formula; system; method; remark; result
amorphous In-Ga oxide (In:Ga = 1:5); "Ga atom (bonded to 5 O; to 4 O without the defect; 3.31 Å from the defect) at interstitial H (charge -1; as H on metal; nearest metals Ga at 1.5 Å, Ga at 2.2 Å, Ga at 2.6 Å, Ga at 3.2 Å and Ga at 3.3 Å)"; r2SCAN meta-GGA; "such values missed their lab check; a learned potential made the glass; usually not the lowest form at this charge"; "nuclear quadrupole coupling constant C_Q of ⁷¹Ga -18.0 MHz; η (EFG) 0.45"
amorphous In-Ga-O with In:Ga = 2:1; "Ga atom (bonded to 5 O; 2.84 Å from the defect) at interstitial H (charge +1; as a hydroxyl; nearest metals Ga at 2.2 Å, Ga at 2.5 Å, In at 2.7 Å, In at 2.8 Å and Ga at 2.8 Å)"; LAK on r2SCAN geometries; "such values missed their lab check; a learned potential made the glass"; nuclear quadrupole coupling constant C_Q of ⁷¹Ga -24.5 MHz
amorphous-phase Ga₂O₃; "Ga atom (bonded to 4 O and 1 H; to 4 O without the defect; 1.83 Å from the defect) at interstitial H (charge -1; as H on metal; nearest metals Ga at 1.6 Å, Ga at 1.8 Å, Ga at 3.3 Å, Ga at 3.3 Å and Ga at 3.4 Å)"; LAK on r2SCAN geometries; "such values missed their lab check; a learned potential made the glass; usually not the lowest form at this charge"; nuclear quadrupole coupling constant C_Q of ⁷¹Ga -18.3 MHz
amorphous In-Ga oxide (In:Ga = 1:1); "Ga atom (bonded to 4 O; to 5 O without the defect; 2.38 Å from the defect) at an O vacancy holding two H (charge 0; as two H on metals; the missing O was bonded to 3 In and 1 Ga; nearest metals In at 1.9 Å, In at 2.1 Å, Ga at 2.4 Å, In at 2.5 Å and In at 3.9 Å)"; r2SCAN meta-GGA; "such values missed their lab check; a learned potential made the glass"; "nuclear quadrupole coupling constant C_Q of ⁷¹Ga 26.9 MHz; η (EFG) 0.63"
amorphous Ga-Zn-O with Ga:Zn = 5:1; Ga atom (bonded to 4 O at 1.78 to 1.90 Å), non-defective cell, melt-quench realization 3; HSE06 on r2SCAN geometries; "such values missed their lab check; a learned potential made the glass"; nuclear quadrupole coupling constant C_Q of ⁷¹Ga -23.4 MHz
amorphous In-Ga-Zn oxide (In:Ga:Zn = 1:2:1); "Ga atom (bonded to 4 O; 3.41 Å from the defect) at an O vacancy holding two H (charge 0; as two H on metals; the missing O was bonded to 2 In, 1 Ga and 1 Zn; nearest metals Zn at 2.1 Å, In at 2.2 Å, Ga at 2.3 Å, In at 2.4 Å and In at 3.3 Å)"; HSE06 on r2SCAN geometries; "such values missed their lab check; a learned potential made the glass"; nuclear quadrupole coupling constant C_Q of ⁷¹Ga 15.2 MHz
amorphous Ga-Zn-O with Ga:Zn = 1:5; "Ga atom (bonded to 4 O; 3.85 Å from the defect) at interstitial H (charge -1; as H on metal; nearest metals Zn at 1.6 Å, Ga at 1.7 Å, Ga at 3.1 Å, Zn at 3.2 Å and Zn at 3.4 Å)"; LAK on r2SCAN geometries; "such values missed their lab check; a learned potential made the glass; usually not the lowest form at this charge"; nuclear quadrupole coupling constant C_Q of ⁷¹Ga -12.7 MHz
amorphous Ga-Zn-O with Ga:Zn = 2:1; "Ga atom (bonded to 4 O; to 5 O without the defect; 3.90 Å from the defect) at interstitial H (charge -1; as H on metal; nearest metals Ga at 1.6 Å, Zn at 2.1 Å, Ga at 2.3 Å, Ga at 2.9 Å and Ga at 3.1 Å)"; LAK on r2SCAN geometries; "such values missed their lab check; a learned potential made the glass; usually not the lowest form at this charge; includes a lasting rearrangement of the glass"; nuclear quadrupole coupling constant C_Q of ⁷¹Ga 10.3 MHz
amorphous InGaZnO4 of low density (4.75 g/cm³); "Ga atom (bonded to 4 O; 3.62 Å from the defect) at an O vacancy (charge +2; the missing O was bonded to 3 In and 1 Ga; nearest metals In at 2.0 Å, In at 2.2 Å, Ga at 2.4 Å, In at 2.8 Å and Zn at 3.6 Å)"; r2SCAN meta-GGA; "such values missed their lab check; a learned potential made the glass; includes a lasting rearrangement of the glass"; "nuclear quadrupole coupling constant C_Q of ⁷¹Ga -21.7 MHz; η (EFG) 0.62"
amorphous Ga-Zn-O with Ga:Zn = 1:2; "Ga atom (bonded to 4 O; 3.98 Å from the defect) at interstitial H (charge -1; as H on metal; nearest metals Zn at 1.6 Å, Zn at 1.7 Å, Zn at 2.9 Å, Zn at 3.1 Å and Ga at 3.2 Å)"; LAK on r2SCAN geometries; "such values missed their lab check; a learned potential made the glass; usually not the lowest form at this charge"; nuclear quadrupole coupling constant C_Q of ⁷¹Ga 26.2 MHz
amorphous In-Ga-O with In:Ga = 1:2; "Ga atom (bonded to 4 O; 2.60 Å from the defect) at interstitial H (charge -1; as a hydroxyl; nearest metals Ga at 2.4 Å, Ga at 2.5 Å, Ga at 2.6 Å, Ga at 2.6 Å and In at 2.8 Å)"; LAK on r2SCAN geometries; "such values missed their lab check; a learned potential made the glass; metals trap two of the electrons, and in HSE06 such forms are almost never as stable as charge +1; includes a lasting rearrangement of the glass"; nuclear quadrupole coupling constant C_Q of ⁷¹Ga -23.1 MHz
amorphous In-Ga-Zn oxide (In:Ga:Zn = 1:3:6); "Ga atom (bonded to 4 O; 2.67 Å from the defect) at interstitial H (charge -1; as a hydroxyl; nearest metals Zn at 2.6 Å, Zn at 2.6 Å, Zn at 2.6 Å, Ga at 2.7 Å and Zn at 2.7 Å)"; HSE06 on r2SCAN geometries; "such values missed their lab check; a learned potential made the glass; metals trap two of the electrons, and in HSE06 such forms are almost never as stable as charge +1; includes a lasting rearrangement of the glass"; nuclear quadrupole coupling constant C_Q of ⁷¹Ga -18.2 MHz
amorphous In-Ga-Zn-O (In:Ga:Zn = 1:1:2); "Ga atom (bonded to 4 O; 3.83 Å from the defect) at an O vacancy (charge 0; the missing O was bonded to 1 In and 2 Zn; nearest metals Zn at 1.6 Å, Zn at 1.6 Å, In at 2.1 Å, Zn at 2.8 Å and In at 3.0 Å)"; r2SCAN meta-GGA; "such values missed their lab check; a learned potential made the glass"; "nuclear quadrupole coupling constant C_Q of ⁷¹Ga -18.8 MHz; η (EFG) 0.82"
amorphous In-Ga-Zn-O (In:Ga:Zn = 1:3:2); Ga atom (bonded to 4 O at 1.85 to 1.88 Å), non-defective cell, melt-quench realization 6; HSE06 on r2SCAN geometries; "such values missed their lab check; a learned potential made the glass"; nuclear quadrupole coupling constant C_Q of ⁷¹Ga -11.8 MHz
amorphous In-Ga-O with In:Ga = 3:1; "Ga atom (bonded to 4 O; to 5 O without the defect; 3.92 Å from the defect) at interstitial H (charge -1; as a hydroxyl; nearest metals Ga at 2.4 Å, In at 2.6 Å, In at 2.7 Å, In at 2.8 Å and In at 2.9 Å)"; HSE06 on r2SCAN geometries; "such values missed their lab check; a learned potential made the glass; metals trap two of the electrons, and in HSE06 such forms are almost never as stable as charge +1; includes a lasting rearrangement of the glass; the sign means little, as η is near 1"; nuclear quadrupole coupling constant C_Q of ⁷¹Ga 20.1 MHz
amorphous In-Ga-Zn-O (In:Ga:Zn = 3:1:1); "Ga atom (bonded to 3 O; to 4 O without the defect; 3.12 Å from the defect) at interstitial H (charge -1; as a hydroxyl; nearest metals In at 2.7 Å, In at 2.7 Å, In at 2.7 Å, In at 2.8 Å and Ga at 3.1 Å)"; LAK on r2SCAN geometries; "such values missed their lab check; a learned potential made the glass; metals trap two of the electrons, and in HSE06 such forms are almost never as stable as charge +1; includes a lasting rearrangement of the glass"; nuclear quadrupole coupling constant C_Q of ⁷¹Ga 21.9 MHz
amorphous Ga-Zn-O with Ga:Zn = 1:1; "Ga atom (bonded to 4 O; to 5 O without the defect; 2.17 Å from the defect) at an O vacancy (charge +2; the missing O was bonded to 2 Ga and 2 Zn; nearest metals Ga at 2.2 Å, Zn at 2.4 Å, Zn at 2.5 Å, Ga at 2.6 Å and Ga at 3.2 Å)"; HSE06 on r2SCAN geometries; "such values missed their lab check; a learned potential made the glass"; nuclear quadrupole coupling constant C_Q of ⁷¹Ga -11.4 MHz
amorphous In-Ga-Zn oxide (In:Ga:Zn = 10:1:1); "Ga atom (neighbours O at 1.80, 1.87, 1.87 and 1.88 Å; nearest metal In at 3.09 Å; 2.67 Å from the defect) at interstitial H (charge +1; as a hydroxyl; nearest metals In at 2.6 Å, Ga at 2.7 Å, In at 2.7 Å, In at 3.3 Å and In at 3.4 Å)"; LAK on r2SCAN geometries; "such values missed their lab check; a learned potential made the glass; includes a lasting rearrangement of the glass"; "nuclear quadrupole coupling constant C_Q of ⁷¹Ga 23.6 MHz; η (EFG) 0.83"
amorphous In-Ga-Zn-O (In:Ga:Zn = 2:1:2); "Ga atom (bonded to 4 O; 3.63 Å from the defect) at an O vacancy (charge +2; the missing O was bonded to 1 In, 1 Ga and 1 Zn; nearest metals Zn at 2.7 Å, Zn at 2.7 Å, Ga at 2.8 Å, In at 3.1 Å and Ga at 3.6 Å)"; r2SCAN meta-GGA; "such values missed their lab check; a learned potential made the glass; includes a lasting rearrangement of the glass"; "nuclear quadrupole coupling constant C_Q of ⁷¹Ga 18.9 MHz; η (EFG) 0.31"
amorphous In-Ga-Zn-O (In:Ga:Zn = 1:4:1); "Ga atom (bonded to 4 O; 3.12 Å from the defect) at interstitial H (charge +1; as a hydroxyl; nearest metals Ga at 2.4 Å, Zn at 2.5 Å, Ga at 3.1 Å, Ga at 3.2 Å and Ga at 3.3 Å)"; HSE06 on r2SCAN geometries; "such values missed their lab check; a learned potential made the glass; includes a lasting rearrangement of the glass"; nuclear quadrupole coupling constant C_Q of ⁷¹Ga -19.0 MHz